Compound	Symmetry	System	Method	Remark	Interaction energy of the pair (negative for attraction) [eV]
Sn3Ge6Si14P	P1, triclinic	middle pair	HSE	doubtful: it includes the strain energy of another functional's geometry	0.539
Pt6NbAl8 intermetallic	Cm, monoclinic	pair in the close arrangement	BEEF-vdW	doubtful: it includes the strain energy of another functional's geometry	-0.736
Nb24Te7Br	Pmmm	middle pair	HSE	doubtful: it includes the strain energy of another functional's geometry	-0.038
Nb7ReRh8 intermetallic	C2/m, monoclinic	two solute atoms far from each other	MS0	doubtful: it includes the strain energy of another functional's geometry	0.249
Cd4Zn3SeS6	C2	middle pair	rev-vdW-DF2	doubtful: it includes the strain energy of another functional's geometry	0.028
Ni7AgB4	Amm2	far pair	r²SCAN+SOC	doubtful: it includes the strain energy of another functional's geometry	-0.266
Mn4BeSn7	Immm	middle pair	MACE-MPA-0 (machine-learned potential)	-	-0.368
TaMo3Se7Cl	P1, triclinic	middle pair	MS0	doubtful: it includes the strain energy of another functional's geometry	0.405
Zn4Ge4SiAs7	P1	middle pair	GGA-PBEsol	-	0.049
Sn3InGe11C3	P1	far pair	PET-OMAD-S (machine-learned potential)	doubtful: the cells may differ in a second way, such as a distortion that only some of them made, so their differences needn't come from the stated change	-0.874
Ca6Mg3Cu10Au2Ga9	C2, monoclinic	middle pair	SevenNet-l3i5 (machine-learned potential)	-	-0.011
CaSb7Te6	R3m, rhombohedral	two solute atoms far from each other	DFT-LDA	doubtful: it includes the strain energy of another functional's geometry	1.912
Nb9Pd25Au2 intermetallic	Immm, orthorhombic	middle pair	HSE12s	doubtful: it includes the strain energy of another functional's geometry	-0.005
Ir4Rh2Co2Al7Ga	C2/m	close pair	GGA-PBEsol	-	-0.001
magnesium niobium carbide Mg2Nb16C9	Cm, monoclinic	two solute atoms far from each other	r²SCAN+rVV10	doubtful	-0.166
W9Tl2Si16	P1	close pair	PET-MAD-S 1.6 (machine-learned potential)	-	-0.437
NaSc7C6	P1	middle pair	r²SCAN	doubtful: it includes the strain energy of another functional's geometry	0.169
cesium sodium lead antimonide Cs6Na2Pb7Sb	P1, triclinic	pair in the close arrangement	vdW-DF3-opt1	doubtful: it includes the strain energy of another functional's geometry	-0.018
beryllium selenide BeSe8	P1, triclinic	middle pair	DFT-LDA	doubtful: it includes the strain energy of another functional's geometry	-0.707
Ni17Si	Amm2	close pair	SevenNet-l3i5 (machine-learned potential)	-	0.180
Ga9Al6P3As10Te2	P1, triclinic	two solute atoms far from each other	HSE	doubtful: it includes the strain energy of another functional's geometry	-0.014
ScTi7Ni4 intermetallic	Imma, orthorhombic	middle pair	SG4	doubtful: it includes the strain energy of another functional's geometry	0.030
Hf6Zn5CoN2	Ima2	middle pair	DFT-LDA	doubtful: it includes the strain energy of another functional's geometry	-0.111
Hg3Zn12S3As2Se10	Cm	close pair	r²SCAN+D4	doubtful	-0.223